DFT results

Within r2SCAN meta-GGA, B1-phase ZnO with Co occupying 16.7% of cation sites (cell and ions relaxed to zero stress, single Zn40Co8O48 SQS cell) (remark: the same calculation in r2SCAN+rVV10 missed its lab check; a structure has almost no gap, so the k-mesh may be too coarse) is found to have an energy difference from the wurtzite phase, E − E_wurtzite of 179.4 meV per formula unit.